DFT results

Task: estimate the PET-OMat-S (machine-learned potential) result for ilmenite-type zinc metasilicate.
Answer: elastic constant C44 21.36 GPa, Poisson's ratio (Hill average) 0.351, longitudinal speed of sound in a polycrystal 7.217 km/s, transverse speed of sound in a polycrystal 3.458 km/s and elastic Debye temperature 549.7 K

Q: What does DFT (PBEsol) give for AlGaRh2Fe2Ti2 in P-4m2?
A: The elastic constant C44 is 119.4 GPa, the Poisson's ratio (Hill average) is 0.271, the longitudinal speed of sound in a polycrystal is 6.715 km/s, the transverse speed of sound in a polycrystal is 3.762 km/s and the elastic Debye temperature is 532.6 K.

Task: estimate the r2SCAN meta-GGA result for TiOF2 (titanium oxyfluoride) in P4/mmm.
Answer: elastic constant C44 47.22 GPa, Poisson's ratio (Hill average) 0.278, longitudinal speed of sound in a polycrystal 9.019 km/s, transverse speed of sound in a polycrystal 4.998 km/s and elastic Debye temperature 687.4 K

Q: What does PET-OMAD-S+D3(BJ) (machine-learned potential) give for K4CdAs2 in R-3m?
A: The elastic constant C44 is 4.05 GPa, the Poisson's ratio (Hill average) is 0.321, the longitudinal speed of sound in a polycrystal is 3.102 km/s, the transverse speed of sound in a polycrystal is 1.591 km/s and the elastic Debye temperature is 162.4 K.

Task: estimate the SevenNet-l3i5 (machine-learned potential) result for Ni2Co2RuSi10 in R3m.
Answer: elastic constant C44 34.83 GPa, Poisson's ratio (Hill average) 0.422, longitudinal speed of sound in a polycrystal 6.402 km/s, transverse speed of sound in a polycrystal 2.345 km/s and elastic Debye temperature 333.9 K

Q: What does MACE-MPA-0 (machine-learned potential) give for Mn2Pd4InP in R-3m?
A: The elastic constant C44 is 7.01 GPa, the Poisson's ratio (Hill average) is 0.443, the longitudinal speed of sound in a polycrystal is 4.122 km/s, the transverse speed of sound in a polycrystal is 1.316 km/s and the elastic Debye temperature is 178.6 K.

Task: estimate the r2SCAN meta-GGA result for K3SF in Pm-3m.
Answer: elastic constant C44 11.04 GPa, Poisson's ratio (Hill average) 0.256, longitudinal speed of sound in a polycrystal 4.753 km/s, transverse speed of sound in a polycrystal 2.724 km/s and elastic Debye temperature 307.0 K

Task: estimate the DFT (PBEsol) result for Ni7V in P-6m2.
Answer: elastic constant C44 71.10 GPa, Poisson's ratio (Hill average) 0.329, longitudinal speed of sound in a polycrystal 6.301 km/s, transverse speed of sound in a polycrystal 3.180 km/s and elastic Debye temperature 484.0 K